First-principles data

Calculations on a surface O atom (bonded to H and 2 Al, and to Zr of the adsorbate; donating 2 H bonds to O; level with the adsorbate-free surface's top heavy atom; one of 3 alike) beside intact adsorbed ZrF4 on α-Al2O3 (0001) (hydroxylated, bridging OH: 15.3 nm⁻²) (surface coverage 0.73 nm⁻²) with r2SCAN ΔSCF on r2SCAN+rVV10 geometries (remark: its lab check passed, but had no case like this) yield a BE(O 1s) relative to E_vac of the surface prior to adsorption (single-line experimental calibration) of 535.95 eV, an O 1s binding energy shift relative to the substrate peak of 1.71 eV, an initial-state part of BE(O 1s) − BE(substrate O 1s) of 1.11 eV and a relaxation contribution to the O 1s chemical shift with respect to the substrate peak of 0.60 eV.
Calculations on the gas-phase reaction Al(CF3)3 → Al(CF3)2 + CF3 with a collision-limit estimate on ωB97M-V//PBE0-D3(BJ) (remark: not checked against measurements) yield an upper bound on log10(k∞/s⁻¹) at 200 °C of -15.9, an upper bound on log10(k∞/s⁻¹) at 300 °C of -9.7 and an upper bound on log10(k∞/s⁻¹) at 400 °C of -5.3.
Calculations on Hf0.5Zr0.5O2 in the tetragonal P42/nmc phase with 6.25% silicon substitution on the cation sublattice (-3% biaxial strain relative to the polar phase's (111) plane, lowest-energy orientation for this phase, one Hf15Zr15Si2O64 SQS cell) with LDA (remark: not checked against measurements; the tetragonal cell is distorted, and is tetragonal only on average) yield a shortest edge length of the pseudo-cubic unit cell of 4.998 Å, a pseudocubic lattice parameter bpc, with apc ≤ bpc ≤ cpc of 5.042 Å and a largest pseudocubic lattice parameter of 5.155 Å.
Calculations on an O atom (bonded to 4 Zn; 3.96 Å from the defect) at interstitial H (charge -1; as a hydroxyl; nearest metals Zn at 2.4 Å, Zn at 2.6 Å, Zn at 2.7 Å, Zn at 2.7 Å and Zn at 2.9 Å) in indium zinc oxide (amorphous, 1 In per 1 Zn) with r2SCAN (remark: not checked against measurements; a learned potential made the glass; it may ionize in a larger cell; metals trap two of the electrons, and in HSE06 such forms are almost never as stable as charge +1; includes a lasting rearrangement of the glass; without the cell's charged background, about 0.2 eV higher per unit of positive charge; with the core hole its sign may differ) yield an O 1s XPS binding energy shift (initial-state approximation) referenced to the mean of all O sites in the defect-free film of 0.45 eV and an initial-state chemical shift of the O 1s XPS binding energy from the same atom's defect-free value of 0.16 eV.
Calculations on Si–Si bond breaking by F⁻ attack on SiH2(SiH3)-SiH3 in water (cluster model for Si) (3 extra explicit H2O, [etchant] = 1 M, associative pathway) with LC-ωPBE-D3(BJ)/SMD//B3LYP-D4 (remark: this method missed its lab check; no saddle was found, so a constrained structure stands in for it) yield a ΔG_TS2 (Si-Si breaking, T = 25 °C, relative to the free reactants) of 122.0 kJ mol⁻¹.
Calculations on the reaction N-SiCl3* + H → N-SiCl2* + HCl (ligand's removal by a hydrogen atom; following N-H* + SiCl4 → N-SiCl3* + HCl; the grafted Si is bonded to one NH of the surface) on β-Si3N4 (0001) surface with NH2 and NH densities of 6.0 and 6.0 nm⁻², respectively (cell cross-section 1.50 nm² parallel to the surface) with ωB97M-V//r2SCAN+rVV10 (remark: not checked against measurements; a lower path may exist) yield an activation energy from the adsorbed state of 0.84 eV, a TS energy vs. separated reactants of 0.88 eV, a reverse barrier from the adsorbed products of 0.65 eV and an effective energy barrier including the desorption step (largest climb from any state to any later state) of 0.88 eV.
Calculations on gaseous Co(NMe2)⁻ (quartet, anion of: (dimethylamido)cobalt) with r2SCAN-D4//ωB97X-D3(BJ) (remark: the doublet is spin-contaminated, so the true gap may differ much) yield a ΔEel(quartet → doublet) of 0.36 eV.
Calculations on the entrance-channel complex of the gas-phase RhCl3 + SiH3 → RhCl2 + SiH3Cl abstraction (spin doublet) with ωB97X-D3(BJ) yield a r(Rh–Cl) of the scissile bond of 2.16 Å, a Mayer bond order of the Rh–Cl bond broken in the reaction of 1.09, a Si–Cl distance (bond formed in the reaction) of 2.99 Å and a Si–Cl Mayer BO (bond made in the reaction) of 0.07.
Calculations on Cr(acac)3 adsorbed on α-cristobalite SiO2(101) with 4.9 single silanols per nm² (molecular adsorbate, areal density 0.61 nm⁻²) with r2SCAN+rVV10 yield a shortest O-H···O hydrogen bond length, from surface H to acceptor O of 1.75 Å, a largest change in chromium-oxygen bond length on adsorption of 0.021 Å and a largest change in carbon-oxygen bond length on adsorption of 0.019 Å.
Calculations on an O atom (in CH3O; bonded to C, and to Hf of the surface; accepting an H bond from O) of reacted MeOH (split into CH3O (on Hf) and H (on O)) on bare, unpassivated (001) surface of the monoclinic polymorph of HfO2 (surface coverage 0.95 nm⁻²) with r2SCAN ΔSCF on r2SCAN+rVV10 geometries (remark: its lab check passed, but had no case like this; the surface is metastable, as it has a lower form; other products may be lower) yield a BE(O 1s) relative to E_vac of the surface prior to adsorption (single-line experimental calibration) of 536.98 eV, an O 1s binding energy shift relative to the substrate peak of 0.93 eV, an initial-state part of BE(O 1s) − BE(substrate O 1s) of 0.15 eV and a relaxation contribution to the O 1s chemical shift with respect to the substrate peak of 0.78 eV.
With r2SCAN+rVV10, we obtain for coherently strained Ti on Pt(111) (remark: this method missed its lab check on wetting; the slab's magnetism may be an artefact) a formation energy per atom of monolayer 1 relative to the unstrained bulk metal (negative = wetting) of -0.71 eV, a differential formation energy per atom of monolayer 2 (reference: unstrained bulk metal) of -0.13 eV, a differential formation energy per atom of monolayer 3 (reference: unstrained bulk metal) of 0.18 eV, a formation energy of the first monolayer per unit area, from the bulk metal and the bare substrate of -1.70 J/m², a mean adatom binding energy in the first ML, gas-phase atom reference (positive = bound) of 5.58 eV and an overlayer-to-subsurface energy difference per atom, E_sub − E_surf, for the first ML capped by one substrate layer of -1.48 eV.
Calculations on an O vacancy holding one H (charge 0; as H on metal; the missing O was bonded to 1 In and 2 Ga; nearest metals Ga at 1.9 Å, In at 2.6 Å, Ga at 2.7 Å, In at 3.0 Å and In at 3.6 Å) in amorphous multicomponent oxide with In, Ga and Zn cations in a mole ratio of 1:2:1 with HSE06 on r2SCAN geometries (remark: not checked against measurements; a learned potential made the glass; this form is never the stable one in HSE06) yield a square root of the second central moment of the full EPR spectrum due to In, Ga and H hyperfine interactions of 786.7 mT, a root-mean-square width of the entire electron spin resonance spectrum arising from indium, gallium and hydrogen hyperfine interactions (neglecting the nucleus that broadens it most) of 11.4 mT and a fractional spin participation ratio in a supercell of approximately 170 atoms of 0.021.